[r2SCAN+rVV10] single Ru adatom on TiN(111) with 1 ML of F occupying the sites of the next N layer (remark: an idealized termination): shortest adatom–F bond length at the global-minimum site = 2.10 Å, zad − z_top(clean) at the lowest-energy site = 0.58 Å, atoms-in-molecules (AIM) charge at the lowest-energy site = -0.05 e, size of the adatom's Hirshfeld spin moment at its lowest-energy binding site = 0.00 μ_B